First-principles data

## P4/mmm SrNb₄O₆ (001) deposited on P4₂/nmc HfO₂ (001)
r²SCAN+rVV10 results
remark: this method failed a lab check: work of separation
separation work: 1.05 J/m²

## substitutional S on the C site at the Mo(110)/4H-SiC(0001) interface, 1.22·10¹⁴ at./cm²
HSE06 results
remark: the reference site may not be converged; a lone dopant may differ; an idealized interface; the same calculation in r2SCAN failed its lab check on Si and Ge
segregation energy from bulk 4H-SiC: -4.09 eV

## BaₓSr₁₋ₓZrO₃ (x = 0.5)/SrZrO₃ heterojunction, pseudomorphic on Ba₀.₅Sr₀.₅ZrO₃(001)
a dielectric-dependent hybrid+SOC results
remark: this method failed a lab check: barrier for electrons
conduction band discontinuity ΔEc (positive if higher in SrZrO₃): 0.297 eV

## R-3m PdCoO2(01-12) on Cmc21 SrBi2Ta2O9(110)
r²SCAN+rVV10 with HSE06 band edges results
remark: this method failed a lab check: a barrier's change between two metals on one substrate
ΦBn: 0.80 eV
ΦBp: 2.94 eV

## I4/mcm Ba₃SiO₅ (112)/F4̄3m NbRuSb (110) heterointerface
r²SCAN+rVV10 with HSE06 band edges results
valence band discontinuity ΔEv (positive if higher in Ba₃SiO₅): -2.59 eV
conduction band discontinuity ΔEc (positive if higher in Ba₃SiO₅): 1.36 eV

## P-6m2 WN(0001) on R-3 YI3(0001)
r²SCAN+rVV10 results
shortest interfacial contact distance: 3.05 Å
interfacial dipole: 0.80 eV

## Cd₃Rh/a-HfO₂
r²SCAN results
remark: a learned potential made the glass
vacuum work function of the electrode cleaved from the insulator: 3.793 eV
unrelaxed Wad: 0.702 J/m²

## P6/mmm LaZn₅ (101̄0) deposited on P4̄m2 AlInP₂ (112) [zincblende (110)]
r²SCAN+rVV10 results
shortest interfacial contact distance: 2.40 Å
interfacial dipole: -0.59 eV

## Pnma LaScO₃ (100) deposited on monolayer WSe₂
r²SCAN+rVV10 results
remark: this method missed its lab check
out-of-plane high-frequency dielectric constant of the film: 4.65

## Re(0001) on YVO4(100) (zircon structure)
r²SCAN+rVV10 with HSE06 band edges results
ΦBn: 0.47 eV

## P6̄2m Pd₂Ge (101̄0) deposited on P3̄m1 SrMg₂N₂ (101̄1)
r²SCAN+rVV10 results
remark: this method failed a lab check: work of separation
separation work: 1.47 J/m²

## film of SrVO₃ on 3C-SiC (110)
r²SCAN with HSE06 band edges results
remark: this method failed its lab check
ΦBn: 0.48 eV
ΦBp: 1.74 eV

## Cmce Bi2TeO6(010) on I4/mmm Sr2ZnN2(001)
r²SCAN+rVV10 with HSE06 band edges results
valence band discontinuity ΔEv (positive if higher in Bi₂TeO₆): -2.11 eV
conduction band discontinuity ΔEc (positive if higher in Bi₂TeO₆): -0.77 eV

## Fm3̄m Co (111)/P6₃/m Si₃N₄ (0001) interface
r²SCAN+rVV10 with HSE06 band edges results
remark: this method failed a lab check: a barrier's change between two metals on one substrate
ΦBn: 4.27 eV
ΦBp: 1.52 eV

## Pm3̄m FeNi₃ (100) deposited on P4₂/nmc HfO₂ (001)
r²SCAN+rVV10 results
shortest interfacial contact distance: 1.98 Å
interfacial dipole: 0.28 eV

## NbRe/a-HfO₂
r²SCAN results
remark: a learned potential made the glass; this method failed a lab check: effective work function on HfO₂
effective work function: 3.878 eV